Simulation summary

LDA run on P42/nmc ZrO2 containing 1.56% uncompensated V_O per O site, unstrained Zr32O63 supercell (remark: the same calculation in r2SCAN+rVV10 missed its lab check) finished: energy relative to the polar Pca21 phase = 8.1 meV per formula unit
LAK on r2SCAN geometries run on a-InGaZnO4, In atom (bonded to 5 O; 3.54 Å from the defect) at an O vacancy holding one H (charge -1; as H on metal; the missing O was bonded to 1 In, 1 Ga and 1 Zn; nearest metals Ga at 1.4 Å, In at 1.7 Å, Zn at 2.2 Å, Zn at 3.3 Å and In at 3.5 Å) (remark: such values missed their lab check, which had only other elements; a learned potential made the glass; metals trap two of the electrons, and in HSE06 such forms are almost never as stable as charge +1) finished: quadrupole coupling C_Q of ¹¹⁵In = -185 MHz
a collision-limit estimate on r2SCAN-D4//PBE0-D3(BJ) run on gas-phase reaction GaCl2(NHMe) → GaCl2 + NHMe (remark: not checked against measurements) finished: log10 of an upper bound on the high-pressure rate constant in s⁻¹ (200 °C) = -15.0, log10 of an upper bound on the high-pressure rate constant in s⁻¹ (300 °C) = -9.1, log10 of an upper bound on the high-pressure rate constant in s⁻¹ (400 °C) = -4.9
transition-state theory on rev-vdW-DF2 with r2SCAN+rVV10's prefactor run on isolated Al_ad on H:Si(100)-(2×1) (one Si–H bond per dimer atom) (remark: the same calculation in r2SCAN+rVV10 missed its lab check on barriers; only a scale, as the barrier is under 3 kT) finished: rate per path of hopping in the easiest direction (100 °C) = 1.7e+11 s⁻¹, rate per path of hopping in the easiest direction (250 °C) = 3.7e+11 s⁻¹, rate per path of hopping in the easiest direction (400 °C) = 5.7e+11 s⁻¹
r2SCAN+rVV10 run on CF2 on clean Ta-terminated θ-TaN(0001), adsorbed as the whole molecule, 1.12 per square nanometre (remark: this method missed its lab check; the surface is metastable, as it has a lower form; at best metastable, as a reacted form is lower in r2SCAN+rVV10) finished: adsorption energy (negative if bound) = -3.39 eV
ωB97M-V//ωB97X-D3(BJ) run on the gas-phase protolysis SiH4 + HCl → SiH3Cl + H2 finished: reaction enthalpy at 298 K = -74.5 kJ/mol, Gibbs energy of reaction at 100 °C and 1 bar = -70.8 kJ/mol, Gibbs energy of reaction at 200 °C and 1 bar = -70.1 kJ/mol, Gibbs energy of reaction at 300 °C and 1 bar = -69.6 kJ/mol, Gibbs energy of reaction at 400 °C and 1 bar = -69.2 kJ/mol
LDA on r2SCAN+rVV10 geometries run on polar o-phase (Pca21) HfO2 (101) film with 6 layers of metal ions and vacuum on both sides, polar axis along c, 1×2 supercell, 1 O²⁻ transferred from the negative to the positive surface per 73 Å² (remark: not checked against measurements) finished: surface energy (mean of both faces) = 2.00 J/m2, energy relative to the bulk monoclinic (P21/c) phase = 805.7 meV per cation, energy of the crystal that it was cut from relative to the bulk monoclinic (P21/c) phase = 48.6 meV per cation, energy change from the bare film (per pair of charges put on the faces, negative if favorable) = -1.763 eV, vacuum level at the polarization's positive face minus that at its negative face = 0.24 eV
CCSD(T)//ωB97X-D3(BJ) run on gas-phase dissociation SiMe2(iBu) → SiMe(iBu) + CH3 (remark: not checked against measurements) finished: bond dissociation energy at 0 K = 2.63 eV
r2SCAN-D4/SMD//B3LYP-D4 run on the aqueous cleavage of the Ge-O bond of GeF3-OSiH3 (a cluster model of SiGe's oxide) by HF2⁻, 3 further explicit waters, etchant at 1 mol/L, associative path (remark: this method missed its lab check) finished: Gibbs energy barrier at 25 °C (largest rise from the reactants or any minimum reached first) = 49.8 kJ/mol, log10 of the Eyring rate per bond in s⁻¹ (25 °C, 1 mol/L of etchant) = 4.1
LAK on r2SCAN geometries run on amorphous In-Ga-Zn oxide (In:Ga:Zn = 2:1:2), O atom (bonded to 2 In, 1 Ga and 1 Zn; 3.57 Å from the defect) at an O vacancy (charge +2; the missing O was bonded to 2 In and 2 Zn; nearest metals Zn at 1.8 Å, In at 2.3 Å, Zn at 2.9 Å, In at 2.9 Å and Zn at 3.2 Å) (remark: such values missed their lab check; a learned potential made the glass) finished: quadrupole coupling C_Q of ¹⁷O = -3.71 MHz
r2SCAN ΔSCF on r2SCAN+rVV10 geometries run on clean C54-TiSi2(001) slab, surface Ti atom (bonded to H and 7 Si, and to N and Si of the adsorbate; 0.1 Å above the adsorbate-free surface's top heavy atom) beside reacted trisilylamine (split into H8NSi3 (on Si and Ti) and H (on Si and Ti)), adsorption density 0.64 nm⁻² (remark: its lab check passed, but had no case like this; the thin slab distorts; the surface is metastable, as it has a lower form; other products may be lower) finished: core-level Ti 2p3/2 binding-energy shift (relative to the substrate's own line) = 0.62 eV, initial-state part of the Ti 2p3/2 shift (relative to the substrate's own line) = 1.05 eV, final-state (screening) part of the Ti 2p3/2 shift (relative to the substrate's own line) = -0.43 eV
r²SCAN run on amorphous In-Ga-Zn oxide (In:Ga:Zn = 4:2:3), O atom (bonded to 1 In and 2 Zn; to 1 In and 3 Zn without the defect; 1.78 Å from the defect) at interstitial H (charge -1; as a hydroxyl; nearest metals In at 2.3 Å, Zn at 2.5 Å, In at 2.6 Å, Zn at 2.8 Å and In at 2.9 Å) (remark: such values missed their lab check; a learned potential made the glass; metals trap two of the electrons, and in HSE06 such forms are almost never as stable as charge +1; includes a lasting rearrangement of the glass) finished: quadrupole coupling C_Q of ¹⁷O = 3.60 MHz, field-gradient asymmetry η = 0.69
r²SCAN run on rutile GeO2 in P42/mnm, interstitial Na finished: distance from the Na atom to its nearest neighbour, O (charge +1) = 1.93 Å
r2SCAN+rVV10 run on a free-standing (111) film of 8 cation layers cut from polar orthorhombic (Pca21) ZrO2, polar axis c, bare (remark: not checked against measurements) finished: effective coordination number in cation layer 7 (counted from the polarization's positive face) = 6.6, effective coordination number in cation layer 8 (counted from the polarization's positive face) = 5.6
rev-vdW-DF2 run on Pd5Al3 in Pbam (remark: not checked against measurements; counts from a falsely ferromagnetic state of an element) finished: harmonic free energy of formation at 200 °C = -0.844 eV/atom, harmonic free energy of formation at 300 °C = -0.844 eV/atom, harmonic free energy of formation at 400 °C = -0.844 eV/atom
r²SCAN run on Ru in P63/mmc, vacancy-trapped nitrogen, vacancies in thermal equilibrium, N2 partial pressure of 1 bar, neglecting compound formation (remark: not checked against measurements) finished: log10 of the solubility in N atoms per host atom (100 °C) = -49.9, log10 of the solubility in N atoms per host atom (400 °C) = -29.5, log10 of the solubility in N atoms per host atom (800 °C) = -19.9